- Co2Cr3O12 (P21/c, #14): r2SCAN volume 13 Å³/atom
- SrIr2O6 (P-31m): HSE06 formation energy -1.2 eV/atom
- Mg4Zn3O7 (P63): HSE06 with spin-orbit coupling where it matters, over all directions electron effective mass 0.34 m_e
- AlZr3Si2S3 (Pmmn, #59): r2SCAN mean surface energy of the equilibrium shape 0.84 J/m², share of the equilibrium shape on its main form of face 58 %, flatness of the equilibrium shape 3.01, elongation of the equilibrium shape 1.03, sphericity of the equilibrium shape 0.75, formation energy of a 5 nm particle -1.157 eV per atom
- Hf23TiO24N16 (Pmm2, #25): r2SCANh calculated band gap with spin-orbit coupling 3.60 eV, density 8.96 g/cm³, energy above competing phases 37 meV/atom
- CdInAsTe (Pmc21), start: r²SCAN: GW (G0W0 from r2SCAN) calculated band gap 0.5 eV
- LaIr2B2 (Fddd), (111) surface: r2SCAN adsorption energy of whole CH4 in r2SCAN -0.21 eV
- Cu2Fe2Mo3O12 (Pbcn): r2SCAN+U largest atomic moment 3.42 μB, magnetisation 0.00 T, lead of parallel spins over the best other order -2 meV per magnetic atom